Simulation summary

Formula  Space group  System  Functional  Remark  Result
bare rutile SnO2(110)  -  ligand transfer O* + COCl2 → O-COCl* + Cl*, which hands Cl to a top Sn atom (originally bonded to 5 O), 1.29 nm² cell  r²SCAN+rVV10  not checked against measurements; sensitive to the slab's thickness  adsorption energy E_ads prior to reaction, with negative values for exothermic adsorption -1.25 eV; reaction energy with the separated reactants as the zero of energy -2.94 eV; reaction energy from the separated reactants to the product, at the best site found -3.05 eV
clean (10-10)-oriented GaN surface  -  surface Ga atom (bonded to 3 N, and to N of the adsorbate; level with the adsorbate-free surface's top heavy atom) beside intact adsorbed SiMe3(NMe2), θ = 1.01 nm⁻²  PBEsol ΔSCF on r²SCAN+rVV10 geometries  its lab check passed, but had no case like this; its calibration, in a metal, may not carry over; at best metastable, as a reacted form is lower  Ga 2p3/2 BE (vs. E_vac of the adsorbate-free surface, one-point calibration to experiment) 1121.72 eV
gaseous SiF(NHMe)  -  name: fluoro(methylamido)silicon  binary-encounter-Bethe (BEB) theory on Hartree-Fock orbitals with an ωB97M-V threshold  this method missed its lab check  maximum total EI cross section 8.74 Å²
bilayer of GaSe-type GaInS2 (S-Ga-In-S from the bottom) on GaSe sliding from AbbA BaaB to AbbA CbbC stacking  -  anion positions in capital letters, lowest plane first, strained to remove the lattice mismatch  optB86b-vdW  not checked against measurements  a 3.749 Å; change in the electrostatic potential jump, upper minus lower vacuum 4.1 mV; switchable vertical polarization in 2D (half the absolute difference in areal dipole density between the two states) 0.018 pC/m
XeF2 adsorbed on Ge(100)-(2×1), with one OH and one H on each dimer, and every OH on the same side of the row  -  coverage 0.78 per nm², reacted: split into Xe (unbound) and 2 × F (on Ge), 2 Xe-F bonds opened  RPBE-D3//r²SCAN+rVV10  not checked against measurements; other products may be lower  adsorption energy with surface reaction, referenced to the gas-phase molecule (exothermic negative) -5.01 eV
polar orthorhombic HfO2 (space group Pca2_1) with compensating V_O on 3.12% of O sites and La on 12.5% of cation sites, the dopants filling adjacent cation planes normal to the b axis in turn  -  Hf28La4O62 supercell, zero stress  r2SCAN  -  mean static relative permittivity at constant strain 24.0; static k value along the long a-axis at fixed strain 21.6; ε22(0), electronic plus ionic, at fixed strain 24.0; low-frequency dielectric constant along [001], the polar axis, at constant strain 26.3
reaction Pt(CH3)3(Cp)* → Pt(CH3)2(Cp)* + CH3* on Si-terminated PtSi(011) (axes b < a < c) precovered with 5.7 I per nm²  -  surface cell area 1.58 nm²  rev-vdW-DF2  this method missed its lab check on clean surfaces' barriers; the surface itself rearranges; it binds differently on the clean surface  ΔEa,app (covered − clean), with gas-phase reference states 1.13 eV
m-hafnium(IV) oxide  -  magnesium–copper complex (Mg_Hf–Cu_i), charge -3, atom: Cu with 4 O at 1.94 to 2.49 Å, 1 Mg at 2.53 Å and 3 Hf at 2.56 to 2.75 Å, part of the defect  HSE06 ΔSCF on r²SCAN geometries  such values missed their lab check, which had only other elements  Cu 2p binding energy minus that of copper substituting for hafnium in charge state -3 1.66 eV
Si0.5Ge0.5(100)-(2×1), with one H on each dimer atom  -  etch step (*Ge)2(*GeH)SiF + HF(g) + H2O(g) → (*Ge)(*GeH)SiF2 + *GeH + H2O(g) (HF breaking the Si-Ge back bond, with H2O as the proton's relay), at the Si that starts bonded to F at 1.61, Ge at 2.38, Ge at 2.39 and Ge at 2.45 Å, whose 2.39 Å bond breaks, 1.22 nm² cell  r²SCAN+rVV10  one random arrangement of the alloy; the saddle covers only a later part of the step; so low a frequency is only rough  lower limit for the imaginary reaction-coordinate frequency of the activated complex 82 1/cm
rearranged form of hydroxylated hexagonal La2O3(0001), with OH, after replacing 2.5 OH per nm² by Br  -  reaction OH(surface) + HBr(g) → Br(surface) + H2O(g), 1.20 nm² cell  r²SCAN+rVV10  not checked against measurements; a rebuilt layer, which a real surface needn't reach  average reaction energy from 0.8 per nm² to this coverage -1.16 eV
the gas-phase ligand exchange AlH2(CH3) + SiH4 → AlH3 + SiH3CH3  -  -  transition-state theory with Eckart tunneling on PBE0-D3(BJ)//ωB97X-D3(BJ)  not checked against measurements  log10 rate constant (cm3 molecule-1 s-1, 100 °C, high-P limit) -24.9; log10 rate constant (cm3 molecule-1 s-1, 200 °C, high-P limit) -22.5; log10 rate constant (cm3 molecule-1 s-1, 300 °C, high-P limit) -20.9; log10 rate constant (cm3 molecule-1 s-1, 400 °C, high-P limit) -19.7
reactant complex of the gas-phase ligand exchange Ir(Me-amd)(CO)2 + SiH2Cl2 → IrCl(CO)2 + SiH2ClN(C(CH3)(NCH3))(CH3)  -  singlet; Me-amd: N,N'-dimethylacetamidinate  ωB97X-D3(BJ)  -  d(Si–N) for the bond formed by the reaction 2.90 Å; Si-N MBO (bond formed on reaction) 0.07
polar orthorhombic (Pca21) Hf0.5Zr0.5O2 with Ga on 3.12% of the cation sites and P on 3.12% of the cation sites  -  stress-free, one quasi-random Hf15Zr15GaPO64 cell, uniform polarization reversal through the tetragonal structure  PBEsol  the same calculation in r2SCAN+rVV10 missed its lab check; the tetragonal structure is distorted; real films switch at far lower fields  intrinsic coercive field from the maximum slope of the switching path, forward 20.3 MV/cm; intrinsic switching field from the maximum slope of the energy path, backward 40.9 MV/cm
reactant complex of the gas-phase ligand exchange Ta(N(CH3)2)5 + AlH(CH3)2 → TaH(N(CH3)2)4 + Al(N(CH3)2)(CH3)2  -  spin-zero state  PBE0-D3(BJ)//ωB97X-D3(BJ)  not checked against measurements  enthalpy change from the free reactants at 298 K -84.8 kJ mol⁻¹
the gas-phase dissociative electron attachment e⁻ + Fe(CO)3(OH2) → Fe(CO)2(OH2)⁻ (as loosely held pieces) + CO  -  -  CCSD(T)//ωB97X-D3(BJ)  not checked against measurements; some of this molecule's thresholds have a large triples correction; spin-contaminated; a ground state's spin is unsure  thermochemical threshold at 0 K 1.08 eV
wurtzite ZnO  P63mc  Al on Zn's site, charge +1, C3v symmetry, local vibrational mode: the 5th highest of 5, in a phonon gap  r2SCAN  -  fractional contribution of the defect's aluminum atom to the kinetic energy of the mode 0.28; fraction of the mode's kinetic energy on an O atom 1.79 Å from the defect's Al (largest fraction among 4 such atoms) 0.14; fraction of the mode's kinetic energy on an O atom 1.79 Å from the defect's Al (2nd largest fraction among 4 such atoms) 0.08; proportion of the vibrational mode's kinetic energy carried by an O neighbour 1.79 Å away from the Al of the defect (3rd greatest share of 4 such neighbours) 0.07; kinetic energy distribution (KED) fraction for one zinc atom in the vicinity of the defect 0.07; mode kinetic energy fraction on the 4th largest contributor of the 4 O neighbours 1.79 Å from the defect's Al 0.06
Al2O3(0001) (α phase, bare surface)  -  reaction Al* + 3 HCl(g) + 2 N2H4(g) → Al vacancy holding 3 H + AlCl3(N2H4)2(g) at a top Al atom (originally bonded to 3 O), 1.37 nm² surface cell  rev-vdW-DF2//r²SCAN+rVV10  not checked against measurements  ΔE_rxn per atom removed (overall reaction) -3.90 eV
H migration along the hcp Ti (10-11)[1-210] symmetric tilt GB  -  -  PBEsol  the same calculation in r2SCAN missed its lab check  relative stability of substitutional H (energy above the lowest-energy H state there) 1.15 eV; relative energy of interstitial H, referenced to the most stable H state there 0.00 eV
amorphous oxide with a metal composition of In:Ga:Zn = 1:2:1  -  O atom (bonded to 1 In and 2 Ga at 1.83 to 2.14 Å) (the lower in coupling of 2 such), melt-quench model no. 6, without defects  r²SCAN with semicore states  such values missed their lab check; a learned potential made the glass; the sign means little, as η is near 1  C_Q (e²qQ/h) of ¹⁷O -4.67 MHz
the reaction CH3CH2OH* → CH3CH2O* + H* on Rh(111) precovered with 3.0 CH2CHCH2 per nm²  -  1.01 nm² cell  rev-vdW-DF2  -  dTS(O-H), breaking bond 1.48 Å; ν_imag of the transition state (magnitude, slab frozen) 918 1/cm; net Bader charge of the adsorbate at the transition state -0.34 e; ZPE difference between transition state and initial state -0.21 eV
a-In-Zn-O (cation ratio In:Zn = 5:1)  -  Zn atom (bonded to 4 O; to 5 O without the defect; 2.81 Å from the defect) at an O vacancy holding two H (charge +2; as one H on metal and a hydroxyl; the missing O was bonded to 3 In; nearest metals In at 2.0 Å, In at 2.3 Å, In at 2.7 Å, Zn at 2.8 Å and In at 3.5 Å)  r2SCAN  such values missed their lab check; a learned potential made the glass  ⁶⁷Zn quadrupolar coupling constant C_Q 17.0 MHz; electric-field-gradient (EFG) asymmetry η 0.55
2H-molybdenum(IV) selenide  -  manganese interstitial (Mn_i)  HSE06  this charge state isn't settled  nearest-neighbor Mn-Se distance (charge state +2) 2.57 Å; nearest-neighbor Mn-Se distance (charge state +1) 2.58 Å; nearest-neighbor Mn-Se distance (charge state 0) 2.56 Å; nearest-neighbor Mn-Se distance (charge state -3) 2.38 Å
calcium adatom on a free-standing trigonal-prismatic (2H) WS2 monolayer  -  -  r²SCAN+rVV10  a shallow level, mostly set by the cell's size; depends on the cell's size; such values missed their lab check  transition level ε(1+/0) measured from the VBM 1.50 eV; transition level ε(1+/0) measured down from the CBM 0.47 eV; vacuum-referenced (+1/0) charge transition level -4.45 eV
amorphous oxide with a metal composition of In:Ga:Zn = 1:3:6  -  O atom (neighbours Ga at 1.77 Å (which has 4 O), Ga at 1.91 Å (4 O), Zn at 2.07 Å (4 O); 2.45 Å from the defect) at interstitial H (charge -1; as H on metal; nearest metals Zn at 1.7 Å, Ga at 1.7 Å, Zn at 2.5 Å, Zn at 2.9 Å and Zn at 3.1 Å)  HSE06 on r²SCAN geometries  such values missed their lab check; a learned potential made the glass; usually not the lowest form at this charge; the sign means little, as η is near 1  C_Q (e²qQ/h) of ¹⁷O -4.44 MHz; electric-field-gradient (EFG) asymmetry η 0.94